Simulation summary

r2SCAN meta-GGA gives Sn4TaV3 (Amm2) a mean Ta–neighbor distance (13 nearest neighbors) of 2.924 Å.